Calculations on a two-dimensional crystal of BP (P63/mmc, No. 194) (N = 3 layers) with DFT (LDA) yield an ionization energy of 5.34 eV. With r2SCAN+D3(BJ), we obtain for N_{O} (site 3 of 4) in ZnSiO3 (Imm2, No. 44) (1/30 substitution) a net spin moment of the cell of 1 μB and a largest spin moment on one atom of 0.554 μB. With DFT-r2SCAN, we obtain for I_{S} (site 1 of 3) in Zr2S3Te (P3m1, No. 156) ((0001) biaxial strain ε∥ = +3% (ordered-cell indexing), 1 of 12 sublattice sites) (remark: doubtful: the average over energy may be far from the value at the Fermi level itself, and can even change the other way) a density of states within about 0.4 eV of the Fermi level of 0.360 states/eV per atom. Calculations on Se_{N} (site 2 of 4) in SbBN2 (P3m1, No. 156) (6.25% Se-doped) with rev-vdW-DF2 yield a density of states within about 0.4 eV of the Fermi level of 0.197 states/eV per atom. With r2SCAN+D3(BJ)-ATM, we obtain for α-Pt2Si a density of states within about 0.4 eV of the Fermi level of 0.260 states/eV per atom. With DFT-PBE, we obtain for Co_{Ga} (site 1 of 3) in YGa6InN8 (P-42m, No. 111) (1/12 substitution) a largest spin moment on one atom of 2.539 μB. Calculations on Na6S5O (P31m, No. 157) with DFT-PBEsol yield a highest zone-centre vibration of the computed cell of 675.0 cm⁻¹. With DFT-r2SCAN, we obtain for the (001) surface of WGeSi (Cmcm) (9.3 Å film) (remark: doubtful: it includes the strain energy of another functional's geometry) a surface energy of 2.06 J/m2. With DFT-PBEsol, we obtain for the (010) surface of MgZnO2 (C2/m) (6.0 Å film) a surface energy of 1.86 J/m2. Calculations on the (11-20) surface of Y3C2I (P-3m1) (7.5 Å film) with HSEsol yield an ionization energy of 3.17 eV. With SevenNet-0 (machine-learned potential), we obtain for Sn2Sb2Se2Te3 (Cm, No. 8) a highest zone-centre vibration of the computed cell of 140.0 cm⁻¹. With DFT-PBEsol, we obtain for the (001) facet of altaite (PbTe) (t_film = 16.1 Å) a mean distance to the nearest neighbour of 3.109 Å, a distance between the film's outermost nuclei of 12.86 Å and a shortest distance between two atoms of 3.044 Å.